Crystal & Symmetry & System & Method & Result \\
\hline
hole in corundum In2O3 & - & - & our DFT code (PBEsol with a tuned U) & self-trapping energy 0.219 eV; hopping barrier 0.309 eV; optical depth 1.45 eV \\
crystal of silicon grown at 1100 °C with gallium impurities at a density of 10^19 cm⁻³ & - & - & our DFT code (r2SCAN) & log10 of the holes per cm³ 19.00; supersaturation -0.555 eV \\
Ca2CuNiN2 & P42/mnm & - & r2SCAN & volume 15 Å³ per atom \\
Th$_{3}$C$_{2}$NF & R-3m & - & r2SCAN & formation energy -1.5 eV per atom \\
Al$_{11}$Ga$_{21}$In$_{4}$N$_{36}$ containing mercury as an impurity & - & - & VASP (PBE) & level above the valence edge 0.4776 eV; barrier to hole capture 0.299 eV; DLTS peak temperature 269 K; luminescence energy 2.75 eV \\
GaP grown at 800 °C with anion share 0.55, incorporating 41% GaAs and 10^19.12 beryllium atoms per cm³ & - & - & VASP (PBEsol with hybrid band edges) & log10 of the holes per cm³ 19.11; acceptor level 0.0314 eV; supersaturation -0.134 eV \\
Ir$_{2}$USi$_{2}$ & I4/mmm & NM calculation & r2SCAN & formation energy -0.8 eV per atom \\
Li4TeI2 & R-3m & - & r2SCAN & electronic permittivity 3.56 \\